DFT results

compound & space group & case & theory & remark & result \\
\hline
amorphous oxide with a metal composition of In:Ga:Zn = 5:1:3 & - & O atom (neighbours Ga at 1.88 Å (which has 3 O), Ga at 1.91 Å (4 O), Zn at 2.10 Å (5 O), In at 2.33 Å (5 O); 2.9 Å from the defect) at an O vacancy (charge +1; the missing O was bonded to 1 Ga and 2 Zn; nearest metals Ga at 1.8 Å, Zn at 2.0 Å, Zn at 2.2 Å, In at 2.9 Å and Ga at 3.4 Å) & r2SCAN meta-GGA & a learned potential made the glass; this form is never the stable one in HSE06 & atomic s spin population ρ$_s$ in the PAW sphere 0.004 electrons; p-electron spin moment of the atom within its PAW sphere 0.036 electrons \\
LaF3(0001) & - & reaction La* + F* + HCOOH(g) → La(HCOO)* + HF(g) at a top La atom (originally bonded to 9 F), 1.33 nm² cell & rev-vdW-DF2//r2SCAN+rVV10 & not checked against measurements & energy of reaction for ligand uptake 0.05 eV \\
amorphous SiO$_2$ with a surface OH density of 4.1 nm⁻² & - & etch step (*O)SiF3 + COF2(g) → *OCOF + SiF4(g) (COF2 breaking the last Si-O back bond; once the site has reacted with 2 HF), at the Si that starts bonded to F at 1.56, F at 1.57, F at 1.57 and O at 1.60 Å, whose 1.60 Å bond breaks, 1.45 nm² cell & r2SCAN+rVV10 & one patch of a glass that a learned potential made; one site of one small amorphous model; the surface is metastable, as it has a lower form & ZPE correction to the activation energy from the adsorbed state -0.02 eV; transition-state ZPVE relative to that of the separated reactants 0.01 eV; change in zero-point energy upon adsorption, before reaction 0.03 eV; change in zero-point energy from isolated reactants to isolated products 0.01 eV \\
dissociative electron capture by SF yielding S⁻ + F in the gas phase & - & - & CCSD(T)//ωB97X-D3(BJ) & not checked against measurements & thermodynamic threshold (T = 0 K) 1.52 eV \\
a-In-Zn-O (cation ratio In:Zn = 1:5) & - & O atom (bonded to 5 Zn; to 1 In and 3 Zn without the defect; 2.54 Å from the defect) at interstitial H (charge -1; as H on metal; nearest metals Zn at 1.7 Å, Zn at 1.9 Å, In at 2.5 Å, Zn at 2.6 Å and Zn at 2.7 Å) & r2SCAN meta-GGA & not checked against measurements; a learned potential made the glass; usually not the lowest form at this charge; without the cell's charged background, about 0.2 eV higher per unit of positive charge; with the core hole its sign may differ & initial-state O 1s core-level shift (CLS) from the mean O binding energy in the defect-free film 0.27 eV; initial-state O 1s core-level shift (CLS) from the same atom's binding energy in the pristine structure 0.50 eV \\
amorphous oxide with a metal composition of In:Ga:Zn = 5:1:6 & - & O atom (bonded to 2 In and 2 Zn; 3.33 Å from the defect) at interstitial H (charge -1; as H on metal; nearest metals Zn at 1.7 Å, Zn at 1.8 Å, In at 2.6 Å, In at 2.9 Å and Ga at 3.0 Å) & HSE06 on r2SCAN geometries & such values missed their lab check; a learned potential made the glass; usually not the lowest form at this charge & ¹⁷O quadrupolar coupling constant C_Q 3.21 MHz \\
the reaction SiHBr* → SiH* + Br* on Si-terminated tetragonal WSi2(112) & - & - & optB88-vdW//rev-vdW-DF2 & the same calculation in rev-vdW-DF2 missed its lab check; the surface itself rearranges & barrier height from the adsorbed reactant to the transition state 0.15 eV \\
IGZO (InGaZnO$_4$) & No. 10 & complex formed by interstitial O and a substitutional Al impurity at the Zn site, Ga and Zn ordered in rows, charge 0, spin 1/2, about C1 symmetry, nucleus: Al with 5 O at 1.79 to 1.87 Å, part of the defect, 1.79 Å from the atom with the most spin & r2SCAN on HSE06 geometries & this charge is never the stable one; the isotropic part lacks core polarization & ²⁷Al Fermi contact coupling A$_{iso}$ -25.4 MHz; ²⁷Al dipolar hyperfine coupling b (A$_∥$ = a$_{iso}$ + 2b) -0.87 MHz \\